DFT results

Within DFT-r2SCAN, trigonal Al2Be16C11Si2 (P-3m1) is found to have a magnetic moment per atom of 0.00 Bohr magnetons per atom.